formula & space group & case & functional & remark & result & experiment \\
\hline
tetragonal zinc titanium nitride (ZnTiN$_2$) & I$\bar{4}$2d & phosphorus dopant on a nitrogen site (P$_\text{N}$), 1 in 16 & B1WC & - & calculated widest gap in the density of states around E$_F$ 2.087 eV; calculated energy gap between occupied and unoccupied states 2.087 eV & - \\
AlBAs2 & P1 & neutral Al-on-B antisite (site 1 of 3), 24-atom cell & DFT (LDA) & - & calculated widest gap in the density of states around E$_F$ 0.667 eV; calculated energy gap between occupied and unoccupied states 0.667 eV & - \\
zinc silicate-V & - & copper dopant on a silicon site (Cu$_\text{Si}$), 1 in 4 & DFT-HSE06 & - & calculated widest gap in the density of states around E$_F$ 2.496 eV; calculated energy gap between occupied and unoccupied states 0.000 eV; net spin magnetisation per cell 3 μB; largest atomic spin magnetic moment 0.963 μB & undoped Zn2SiO4 (willemite, R-3): band gap = 5.4 eV \\
orthorhombic bismuth trifluoride (BiF$_3$) & Pnma & - & DFT-HSE06 & - & calculated widest gap in the density of states around E$_F$ 5.981 eV; calculated energy gap between occupied and unoccupied states 5.981 eV & - \\
Ca3ZnMnO6 & R-3c & In substituting for Zn, 1 in 4 & TASK & not the ground state & calculated widest gap in the density of states around E$_F$ 2.517 eV; calculated energy gap between occupied and unoccupied states 0.000 eV & - \\
monoclinic sodium yttrium oxide (NaYO$_2$) & C2/c & neutral oxygen-site vacancy (V$_\text{O}$) (6-fold site), 32-atom cell & DFT-HSE06 & - & calculated widest gap in the density of states around E$_F$ 3.386 eV; calculated energy gap between occupied and unoccupied states 1.951 eV & - \\
monoclinic Cd$_3$Zn$_3$S$_2$Se$_4$ & Pm & arsenic dopant on a sulfur site (As$_\text{S}$) (next to 2 Cd and 2 Zn), 1 in 4 & r2SCAN+rVV10 & - & calculated widest gap in the density of states around E$_F$ 1.010 eV; calculated energy gap between occupied and unoccupied states 0.000 eV & - \\
BeZnTe2 & P3m1 & neutral Zn-on-Te antisite (next to 1 Be and 3 Zn), 36-atom cell & DFT-HSE06 & - & calculated widest gap in the density of states around E$_F$ 0.761 eV; calculated energy gap between occupied and unoccupied states 0.646 eV & - \\
rhombohedral B$_4$PAsSb$_2$ & R3m & germanium dopant on an arsenic site (Ge$_\text{As}$), 1 in 4 & DFT-r2SCAN & - & calculated widest gap in the density of states around E$_F$ 0.558 eV; calculated energy gap between occupied and unoccupied states 0.000 eV & - \\
rhombohedral Sn$_3$Si$_4$Ge$_7$ & R3 & antimony dopant on a germanium site (Sb$_\text{Ge}$) (site 2 of 3), 1 in 14 & DFT-HSE06 & - & calculated widest gap in the density of states around E$_F$ 0.777 eV; calculated energy gap between occupied and unoccupied states 0.000 eV & - \\
trigonal GaAlB$_2$N$_4$ & P3m1 & lead dopant on a gallium site (Pb$_\text{Ga}$) (site 2 of 2), 12.5% Pb & PBE0 & doubtful & calculated widest gap in the density of states around E$_F$ 1.904 eV & - \\
TlAu3O6 & C2/m & - & RS-DDH & - & calculated widest gap in the density of states around E$_F$ 2.321 eV; calculated energy gap between occupied and unoccupied states 2.321 eV & - \\